According to DFT-r2SCAN, Zr2Ni3 in Fdd2, No. 43 has an elastic constant (C11) of 189 GPa, an elastic constant (C12) of 155 GPa, an elastic constant (C13) of 140 GPa, an elastic constant (C22) of 214 GPa, an elastic constant (C23) of 132 GPa and an elastic constant (C33) of 172 GPa. According to r2SCAN+U, PuMoF6 in C2/m, No. 12 has an electron density of states mass of 11 m_e, an effective density of conduction states at 300 K of 9.7e+20 per cm³, a distance to the next conduction band of its spin of 0.19 eV, a distance to the conduction bottom of the other spin of 1.67 eV, a hole density of states mass of 23 m_e and an effective density of valence states at 300 K of 2.8e+21 per cm³.